First-principles data

With DFT-r2SCAN, we obtain for Ca6RhPt (P-31c) a total magnetic moment per atom of 0.00 μ_B/atom. Calculations on InAsSe (Pnma) with rev-vdW-DF2 yield a total magnetic moment per atom of 0.00 μ_B/atom. With r²SCAN+rVV10, we obtain for GaGe2Sb (I-42d) a total magnetic moment per atom of 0.00 μ_B/atom. Calculations on V12O29 (C2/m) with r²SCAN+U (remark: the magnetic order is undecided) yield a total magnetic moment per atom of 0.05 μ_B/atom. With r²SCANh, we obtain for defect chalcopyrite zinc gallium telluride a total magnetic moment per atom of 0.00 μ_B/atom. Calculations on Cu7Al (Fm-3m) with DFT-r2SCAN yield a total magnetic moment per atom of 0.00 μ_B/atom. With r²SCAN+rVV10, we obtain for SbTeS (C2/m) a total magnetic moment per atom of 0.00 μ_B/atom. With DFT-r2SCAN, we obtain for NdFe2Al (Pmma) (remark: 4f moments left out; the magnetic order is undecided) a total magnetic moment per atom of 1.04 μ_B/atom. With DFT-r2SCAN, we obtain for Ni3Sn4 (C2/m) a total magnetic moment per atom of 0.00 μ_B/atom. Calculations on TiTa8 (I4/mmm) with DFT-PBEsol yield a total magnetic moment per atom of 0.00 μ_B/atom. With DFT-r2SCAN, we obtain for ZrNiB4 (Cmmm) a total magnetic moment per atom of 0.00 μ_B/atom. With DFT-r2SCAN, we obtain for MnCoCuGe2 (P3m1) a total magnetic moment per atom of 0.00 μ_B/atom. Calculations on BaAs2S4 (P1) with r²SCAN+rVV10 yield a total magnetic moment per atom of 0.00 μ_B/atom. Calculations on beta-diniobium nitride with DFT-r2SCAN yield a total magnetic moment per atom of 0.00 μ_B/atom. With DFT-r2SCAN, we obtain for La2Pd5Ga3 (Ibam) a total magnetic moment per atom of 0.00 μ_B/atom. Calculations on ZnIn2SnN4 (I-42m) with DFT-r2SCAN yield a total magnetic moment per atom of 0.00 μ_B/atom.